Computed values

PBE0-D3(BJ) predicts that the gas-phase reaction BF3(NH3) → BF3 + NH3 (remark: this method missed its lab check) has a bond dissociation enthalpy at 298 K of 88.7 kJ/mol and a reaction entropy at 298 K and 1 bar of 146 J/(mol K).
PBE0-D3(BJ) predicts that the gas-phase reaction Fe(cod)(CO)3 → Fe(cod)(CO)2 + CO (cod: 1,5-cyclooctadiene) (remark: this method missed its lab check) has a bond dissociation enthalpy at 298 K of 120.5 kJ/mol and a reaction entropy at 298 K and 1 bar of 171 J/(mol K).
PBE0-D3(BJ) gives the gas-phase reaction AsMe2(OtBu) → AsMe2 + OtBu (remark: not checked against measurements) a bond dissociation enthalpy at 298 K of 288.9 kJ/mol and a reaction entropy at 298 K and 1 bar of 181 J/(mol K).
r2SCAN-D4//PBE0-D3(BJ) predicts that the gas-phase reaction Hf(OMe)4(OH2) → Hf(OMe)4 + H2O (remark: not checked against measurements) has a bond dissociation enthalpy at 298 K of 46.5 kJ/mol.
r2SCAN-D4//PBE0-D3(BJ) predicts that the gas-phase reaction Hf(NMe2)4(OMe2) → Hf(NMe2)4 + Me2O (remark: not checked against measurements) has a bond dissociation enthalpy at 298 K of 38.8 kJ/mol.
PBE0-D3(BJ) predicts that the gas-phase reaction ZrMe(NMe2)3 → ZrMe(NMe2)2 + NMe2 (remark: not checked against measurements) has a bond dissociation enthalpy at 298 K of 361.6 kJ/mol and a reaction entropy at 298 K and 1 bar of 201 J/(mol K).
ωB97M-V//PBE0-D3(BJ) gives the gas-phase reaction Ti(NMe2)4(OMe2) → Ti(NMe2)4 + Me2O (remark: not checked against measurements; a ligand is only loosely held) a bond dissociation enthalpy at 298 K of 14.4 kJ/mol, a Gibbs energy of reaction at 298 K and 1 bar of -28 kJ/mol, a Gibbs energy of reaction at 500 K and 1 bar of -60 kJ/mol and a Gibbs energy of reaction at 700 K and 1 bar of -92 kJ/mol.
ωB97M-V//PBE0-D3(BJ) predicts that the gas-phase reaction YCl3(SMe2) → YCl3 + Me2S (remark: not checked against measurements) has a bond dissociation enthalpy at 298 K of 120.7 kJ/mol, a Gibbs energy of reaction at 298 K and 1 bar of 77 kJ/mol, a Gibbs energy of reaction at 500 K and 1 bar of 44 kJ/mol and a Gibbs energy of reaction at 700 K and 1 bar of 13 kJ/mol.
r2SCAN-D4//PBE0-D3(BJ) gives the gas-phase reaction Ni(CO)3(CNMe) → Ni(CO)3 + CNMe (CNMe: methyl isocyanide) (remark: this method missed its lab check) a bond dissociation enthalpy at 298 K of 147.2 kJ/mol.
PBE0-D3(BJ) gives the gas-phase reaction Sn(NMe2)(OiPr)3 → Sn(NMe2)(OiPr)2 + OiPr (remark: not checked against measurements) a bond dissociation enthalpy at 298 K of 288.4 kJ/mol and a reaction entropy at 298 K and 1 bar of 221 J/(mol K).
CCSD(T)//PBE0-D3(BJ) gives the gas-phase reaction AlHCl2 → AlHCl + Cl (remark: not checked against measurements) a bond dissociation enthalpy at 298 K of 490.0 kJ/mol.
ωB97M-V//PBE0-D3(BJ) predicts that the gas-phase reaction Ti(OH)3 → Ti(OH)2 + OH (remark: not checked against measurements) has a bond dissociation enthalpy at 298 K of 490.8 kJ/mol, a Gibbs energy of reaction at 298 K and 1 bar of 451 kJ/mol, a Gibbs energy of reaction at 500 K and 1 bar of 424 kJ/mol and a Gibbs energy of reaction at 700 K and 1 bar of 399 kJ/mol.